1. C3Nb2W [Cm, No. 8]: DFT (PBEsol) lowest ω_opt(Γ) (< 0 if imaginary) 161.5 1/cm, EPC constant λ 0.794, electronic MFP λ_e (T = 300 K) 2.718 nm
2. zincblende beryllium sulfide [F-43m, No. 216], +3% biaxial strain in the (001) plane: PET-OMat-S (machine-learned potential) lowest ω_opt(Γ) (< 0 if imaginary) 524.8 1/cm
3. GaNb [Cmcm, No. 63]: DFT (PBEsol) lowest ω_opt(Γ) (< 0 if imaginary) 95.02 1/cm
4. LaCN2Br [P21/m]: r2SCAN meta-GGA lowest ω_opt(Γ) (< 0 if imaginary) 76.17 1/cm, average high-frequency dielectric constant 4.717, n_∞ (orientational average) 2.172
5. CaO6Rh2 [P-31m, No. 162]: DFT-LDA (remark: doubtful) lowest ω_opt(Γ) (< 0 if imaginary) 139.9 1/cm
6. AlInLa2O2Sr4 [I4/mmm, No. 139], on the lattice of Ca4La2AlInO2: r2SCAN meta-GGA lowest ω_opt(Γ) (< 0 if imaginary) -37.64 1/cm
7. BrMgO6Tl [P312, No. 149]: HSE06 hybrid DFT lowest ω_opt(Γ) (< 0 if imaginary) 90.78 1/cm
8. PdGe [P213], at 15 GPa: r2SCAN meta-GGA lowest ω_opt(Γ) (< 0 if imaginary) 69.82 1/cm
9. LuScB2O6 [R-3], -0.5% uniaxial strain along [0001]: r2SCAN meta-GGA lowest ω_opt(Γ) (< 0 if imaginary) 132.2 1/cm
10. Ti2MoNi [P4/mmm]: r2SCAN meta-GGA lowest ω_opt(Γ) (< 0 if imaginary) 110.2 1/cm
11. BS3Y [C2/m, No. 12], +0.75% biaxial strain in the (001) plane: HSE06 hybrid DFT lowest ω_opt(Γ) (< 0 if imaginary) 103.8 1/cm
12. Ca2SF2 [P-3m1], +1.5% shear strain between [0001] and [1-100]: AM05 lowest ω_opt(Γ) (< 0 if imaginary) 154.3 1/cm
13. BBaN3Sr2 [P4/mmm, No. 123]: DFT (PBEsol) (remark: doubtful: two programs disagree under PBEsol) lowest ω_opt(Γ) (< 0 if imaginary) 59.64 1/cm
14. AuLi4 [I4/mmm, No. 139], on the lattice of AuMg4: HSE06 hybrid DFT (remark: doubtful: it relaxed to a cell whose proportions differ from the given one's by over 8%) lowest ω_opt(Γ) (< 0 if imaginary) 63.52 1/cm
15. BNaPd3 [P6/mmm, No. 191]: DFT (PBEsol) lowest ω_opt(Γ) (< 0 if imaginary) 84.55 1/cm
16. MgGa2Se4 (magnesium gallium selenide) [Fd-3m, No. 227]: HSE06 hybrid DFT lowest ω_opt(Γ) (< 0 if imaginary) 56.40 1/cm
17. InRh3 [Pm-3m, No. 221], on the lattice of Pt3In: SG4 lowest ω_opt(Γ) (< 0 if imaginary) 101.1 1/cm
18. Au2HgCl2Br2 [C2], on the lattice of Ag2HgCl2Br2: DFT (PBEsol) lowest ω_opt(Γ) (< 0 if imaginary) -33.37 1/cm
19. ordered PbSe0.5Te0.5 [Pmm2, No. 25], +1.6% uniaxial strain along [010]: PET-MAD-S 1.6 (machine-learned potential) lowest ω_opt(Γ) (< 0 if imaginary) -54.14 1/cm
20. AgCuGaSc [F-43m, No. 216]: SevenNet-l3i5 (machine-learned potential) lowest ω_opt(Γ) (< 0 if imaginary) 117.2 1/cm
21. NiCu2Si [I-4m2]: DFT (PBEsol) lowest ω_opt(Γ) (< 0 if imaginary) 145.3 1/cm
22. Ag2InAuSn2 [P-4m2]: SevenNet-l3i5 (machine-learned potential) (remark: doubtful: it relaxed to a cell whose proportions differ from the given one's by over 8%) lowest ω_opt(Γ) (< 0 if imaginary) -32.68 1/cm
23. Cu2MgSeSiTe3 [Cm, No. 8]: HSE06 hybrid DFT lowest ω_opt(Γ) (< 0 if imaginary) 52.46 1/cm
24. AsNa2Rb [Fm-3m, No. 225]: PET-MAD-S 1.6 (machine-learned potential) lowest ω_opt(Γ) (< 0 if imaginary) 86.22 1/cm
25. CoInIrTi [F-43m, No. 216], on the lattice of ScIrCoIn: r2SCAN meta-GGA lowest ω_opt(Γ) (< 0 if imaginary) 142.9 1/cm
26. CaGeTe2 [R-3m], at 3 GPa: DFT (PBEsol) lowest ω_opt(Γ) (< 0 if imaginary) 94.28 1/cm, average high-frequency dielectric constant 14.25, n_∞ (orientational average) 3.775
27. Ca2IN [P63/mmc, No. 194], +2% biaxial strain in the (10-10) plane: r²SCAN+D3(BJ)-ATM lowest ω_opt(Γ) (< 0 if imaginary) 49.37 1/cm, average high-frequency dielectric constant 5.128, n_∞ (orientational average) 2.264
28. CrB-type niobium monoboride, -0.8% biaxial strain in the (001) plane: r2SCAN meta-GGA lowest ω_opt(Γ) (< 0 if imaginary) 227.4 1/cm
29. LuScAu2O6 [P2/m], +4.5% biaxial strain in the (100) plane: r2SCAN meta-GGA lowest ω_opt(Γ) (< 0 if imaginary) 37.12 1/cm
30. Br2ClY [C2/m, No. 12], +0.75% biaxial strain in the (001) plane: HSE06+D3 lowest ω_opt(Γ) (< 0 if imaginary) 38.82 1/cm
31. ordered In0.75Al0.25As [Pmm2, No. 25]: DFT (PBEsol) lowest ω_opt(Γ) (< 0 if imaginary) 47.74 1/cm
32. V4W [R-3m], at 12 GPa: PET-OMAD-S (machine-learned potential) lowest ω_opt(Γ) (< 0 if imaginary) 160.0 1/cm